Simulation summary

compound, space group, method, B0 [GPa]
CaIr2In7, I4/mmm, DFT-r2SCAN, 77